Computed values

HSE06 on r²SCAN geometries gives an O atom (bonded to 1 In and 2 Ga at 1.84 to 2.12 Å) in a-InGaO (In:Ga = 1:2) (undefected host, quenched structure no. 5) (remark: such values missed their lab check; a learned potential made the glass) a quadrupole coupling C_Q of ¹⁷O of 5.22 MHz.
r²SCAN on HSE06 geometries gives a nearest-neighbor S_C–O_C pair in 4H-silicon carbide (4H polytype, charge +1, spin 1/2, on the hexagonal site of C and the hexagonal site of C, about C1 symmetry, nucleus: Si with 3 C at 1.83 to 1.85 Å and 1 S at 2.17 Å, 4.55 Å from the atom with the most spin) (remark: probably depends on the cell's size; sensitive to the k-mesh; rough, as it's sensitive to the k-mesh; the isotropic part lacks core polarization) an isotropic ²⁹Si hyperfine coupling a of -50.0 MHz and an axial ²⁹Si hyperfine coupling b (A∥ = a + 2b) of -1.04 MHz.
r²SCAN on r²SCAN+rVV10 geometries predicts that the reaction Si-O + H2S → Si-SH + H-O of one molecule with one Si-O bond in amorphous fluorinated silicon oxide (SiOF) with 7 at.% fluorine (simulation cell Si36F8O68) (single 1.63 Å bond picked for low TS energy, attacked Si 4-fold coordinated by O, leaving O 2-fold coordinated by Si, bond angle at that O 132°) (remark: not checked against measurements; the glass is a bond-switching model) has an energy of the molecule beside the bond before it reacts (relative to the free gas and the empty glass) of -0.18 eV.
harmonic transition-state theory on RPBE//rev-vdW-DF2 gives the reaction Ni(tmeda)(C2H5)Cl* → Ni(tmeda)Cl* + C2H5* on Al-terminated Ni2Al3(10-11) (tmeda: tetramethylethylenediamine) (remark: a bond is so stretched that an adsorbate may be little more than its pieces; a pose with a barely broken bond is lower) a log10 of the forward rate constant in s⁻¹ (200 °C) of 9.6, a log10 of the forward rate constant in s⁻¹ (300 °C) of 10.1 and a log10 of the forward rate constant in s⁻¹ (400 °C) of 10.6.
LDA on PBEsol geometries predicts that Si randomly substituted for Fe in FeSi2 (iron disilicide) in #123 (19% Fe-site defects, equivalent to 6.2 in every 100 lattice sites, spins initialized ferromagnetically) (remark: a cell changed shape, which a film might not allow) has a density of states at the Fermi level of 0.41 states/(eV atom).
HSE predicts that an O vacancy in the near-interface region of amorphous Al2O3 on (001)-oriented bixbyite In2O3 (5.1 Å into the amorphous Al2O3 from interface 2, at a site bonded to 3 Al, Fermi level at the VBM of bixbyite In2O3, against O2 molecules) (remark: one site in one model; not checked against measurements) has a formation energy (charge +1) of 3.10 eV and a formation energy (charge 0) of 6.79 eV.
TASK on r²SCAN geometries gives anatase TiO2 (I41/amd) with Hf on 3.12% of the Ti sites (9.1×10²⁰ cm⁻³) (periodic array of neutral dopants, at the undoped r2SCAN lattice, no spin-orbit coupling) (remark: not checked against measurements) a number of free carriers per dopant in the host's bands of 0.00.
PBEsol on rescaled r²SCAN geometries predicts that a free-standing 2.98 nm thick (001) film of TiSi2 in Fddd (with a the shortest axis and c the longest, 14 atomic layers, with 5.1 H atoms/nm² adsorbed in an ordered layer on the top face) has a density of states at the Fermi level (per atom of the conductor) of 0.413 states/(eV atom).
ωB97X-D3(BJ) gives the transition state of the gas-phase reaction Ru(C2H5)Cp(CO)2 + cyclo[OSiH2OSiH2OSiH2OSiH2] → Ru(OSiH2OSiH2OSiH2OSiH2CH2CH3)Cp(CO)2 (singlet path; second reactant: a molecular model of a siloxane ring of four Si; surface modeled: silica) a Ru-C Mayer bond order (breaking bond) of 0.12 and a Ru-O Mayer bond order (forming bond) of 0.14.
r²SCAN+rVV10 gives a bilayer of α-In2Se3-type Al2Te3 (fourfold side down) on α-In2Se3-type Al2Te3 (fourfold side up) midway between AcBbA BaAcB and AcBbA CbBaC stacking (sites lettered from the bottom, anions in capitals) (remark: not checked against measurements) an energy relative to AcBbA BaAcB stacking of 16.05 meV per unit cell and an interlayer spacing between the facing atomic planes of 3.752 Å.
r²SCAN predicts that HfN (hafnium mononitride) in #225 (fully relaxed (110)[1-10] shear deformation) (remark: past the first instability in r2SCAN) has a strain energy (at 10.5% shear strain) of 95.3 meV/atom, a strain energy (at 14% shear strain) of 160.1 meV/atom, a strain energy (at 16.2% shear strain) of 202.7 meV/atom, a strain energy (at 17.5% shear strain) of 228.0 meV/atom, a strain energy (at 19.2% shear strain) of 261.2 meV/atom and a strain energy (at 21% shear strain) of 293.6 meV/atom.
r²SCAN+rVV10 predicts that the reaction GeH3SiH3(g) → GeH2SiH3* + H* (dissociative adsorption) at neighbouring atoms of two dimers in one row (bare Si and bare Si) on otherwise H-terminated Si(001)-(2×1) (2.36 nm² simulation cell) has a length of the new Ge-Si bond in the product of 2.39 Å and a length of the new H-Si bond in the product of 1.49 Å.
HSEsol gives a nearest-neighbor F_O–Ca_Y pair in cubic yttrium(III) oxide in #206 (most favourable atomic arrangement for each defect charge) (remark: the supercell may bias an open shell's anisotropy; not checked against measurements) a lowest principal value of the elastic dipole (positive if it expands the crystal) (charge +1, Fermi level at the valence band top) of 2.3 eV, a middle principal value of the elastic dipole (positive if it expands the crystal) (charge +1, Fermi level at the valence band top) of 3.7 eV and a highest principal value of the elastic dipole (positive if it expands the crystal) (charge +1, Fermi level at the valence band top) of 4.7 eV.
r²SCAN on HSE06 geometries predicts that Cu_Ge in argutite (germanium oxide) (charge -2, spin 1/2, about C2h symmetry, nucleus: Ge with 6 O at 1.79 to 1.93 Å, 3.44 Å from the atom with the most spin, mean of 4 alike) (remark: the isotropic part lacks core polarization) has an isotropic ⁷³Ge hyperfine coupling a of 7.03 MHz and an axial ⁷³Ge hyperfine coupling b (A∥ = a + 2b) of -0.07 MHz.
rev-vdW-DF2 predicts that a bilayer van der Waals heterostructure of MgCl2 on PtSe2 with parallel AbC BcA stacking (stacking sequence read from the bottom up, capital letters denote anions, lattice-matched by strain) (remark: not checked against measurements; sensitive to the choice of valence shells) has an energy relative to AbC AbC stacking of -1.09 meV per unit cell and an interlayer spacing between the facing atomic planes of 3.175 Å.
G0W0@ωB97X-D3(BJ)//ωB97X-D3(BJ) predicts that gaseous Rh(CO)(PF3) (name: carbonyl(trifluorophosphine)rhodium) (remark: not checked against measurements) has a binding energy of occupied level 19 (counted from the highest, with levels of like energy grouped) of 34.8 eV, a binding energy of occupied level 20 (counted from the highest, with levels of like energy grouped) of 38.0 eV and a binding energy of occupied level 21 (counted from the highest, with levels of like energy grouped) of 39.5 eV.
HSE predicts that Ge on Al's site in a stack of amorphous Al2O3 between Mo(110) electrodes with 6.2 more O per nm² (2.4 Å from the electrode's outer plane at interface 1, at a site bonded to 5 O, 8.9×10¹³ per cm²) (remark: one site in one model; includes a wider rearrangement of the stack; only its sign was checked against measurements) has a shift of the electron barrier (positive if the effective work function rises) of -0.13 eV.
RPBE on rescaled r²SCAN geometries predicts that a free-standing 1.06 nm diameter [100] nanowire of Os2Al3 in I4/mmm (20 atoms per repeat, as Al12Os8) (remark: not checked against measurements) has an excess energy over the bulk crystal (0 K) of 0.750 eV/atom and an excess energy per nominal surface area (0 K) of 2.27 J/m².
PBEsol ΔSCF on r²SCAN+rVV10 geometries gives an F atom (bonded to Mo, and to Hf of the surface; one of 2 alike) of intact adsorbed MoF6 on amino-functionalized (001) facet of monoclinic-phase HfO2, carrying 3.8 NH2 bridges and 3.8 OH bridges per nm² (adsorbed at an areal density of 0.95/nm²) (remark: not checked against measurements; the surface is metastable, as it has a lower form; at best metastable, as a reacted form is lower) a core-level F 1s binding-energy shift (relative to F bonded to Mo in gaseous MoF6) of -3.84 eV.
B3LYP-D4/C-PCM predicts that the aqueous cleavage of the Si-O bond of Si(OSiH3)F2-OSiH3 (a cluster model of SiO2) by HF (2 further explicit waters, etchant at 1 mol/L, associative path) (remark: this method missed its lab check) has a Gibbs energy rise at 25 °C (between the two points that set ωB97M-V's barrier) of 53.6 kJ/mol.
rev-vdW-DF2 predicts that an ordered monolayer of the carboxylic acid C8H8O2 (R-COOH → RCOO* + H*, R = benzyl, H* on a surface anion) on clean (101) facet of anatase-phase TiO2 (coverage 2.58 molecules nm⁻², 1 per surface cell) (remark: this kind of calculation missed its lab check; such tilts were far too large) has a tilt of the tails from the surface normal of 74 degrees.
DD-r²SCAN gives a nearest-neighbor H_i–Sn_C pair in C (carbon) in #227 (net spin moment: 0 μB for charge +1, 1 μB for charge 0) (remark: the pair isn't bound at some charges; such values missed their lab check) a vertical emission energy if radiative (electron capture at charge +1) of 1.96 eV, a vertical photoionization energy (electron release from charge 0) of 4.46 eV, a vertical emission energy if radiative (hole capture at charge 0) of 1.12 eV and a vertical photoionization energy (hole release from charge +1) of 3.62 eV.
HSE06 + transition-state theory with a kT/h prefactor gives a threefold-coordinated Ga with a dangling bond, bonded to two Sb and one O, near the interface of Al2O3 on the Ga-terminated GaSb(001) surface (0.2 Å into the GaSb from interface 1, the upper cation-terminated (001) face of GaSb against Al2O3, total charge 0, reaction: Ga• + H2O → Ga-OH + H) (remark: one path at one site in one model; the released atom ends up bonded, not free; more than one step, with one saddle converged; the products have a lower arrangement; not checked against measurements) a log10 of the zero-point-corrected reverse rate per second (at 125 °C) of 2.1 and a log10 of the zero-point-corrected reverse rate per second (at 400 °C) of 6.8.
r²SCAN molecular dynamics gives one impact of a neutral 25 eV Ar atom on α-quartz SiO2(0001) with 9.7 geminal silanols per nm², after 9.7 exchanges per nm² of OH for F (incident along the normal, on a line that passes 1.19 Å from F 1.3 Å above the top and 1.39 Å from Si at the top, slab at 0 K, depths below the host's highest atom, negative above it) (remark: one trajectory, not a mean) a kinetic energy of the projectile (at 34.1 fs) of 14.48 eV, a kinetic energy of the projectile (at 42.3 fs) of 9.91 eV, a kinetic energy of the projectile (at 97.7 fs) of 0.21 eV, a kinetic energy of the projectile (at 161.6 fs) of 2.61 eV, a kinetic energy of the projectile (at 211.7 fs) of 3.62 eV and a kinetic energy of the projectile (at 241.1 fs) of 3.62 eV.